Formula  Symmetry  Case  Functional  Mean bond length d_N–Ge from the defect N to its 3 nearest Ge atoms (64-atom host supercell, 1×1×1 k-mesh) [Å]
diamond-cubic germanium  #227  Bi_Ge–N_Ge pair, at the measured lattice, charge 0, C3v symmetry  GGA-PBEsol  1.971